Computed values

Formula & Case & Functional & Remark & ²⁹Si Fermi contact term [MHz] & ²⁹Si anisotropic HFCC A$_{aniso}$ (A∥ = A$_{iso}$ + 2A_aniso) [MHz] \\
\hline
4H-silicon carbide & fluorine-carbon pair ($\mathrm{F_{C}}$–$\mathrm{C_{Si}}$), 4H polytype, charge 0, spin 1/2, on the hexagonal site of Si and the quasi-cubic site of C, about Cs symmetry, nucleus: Si with 4 C at 1.88 to 1.91 Å, 2.8 Å from the atom with the most spin, mean of 2 alike & DD-PBE0 on HSE06 geometries & the isotropic part lacks core polarization & -22.2 & -1.85 \\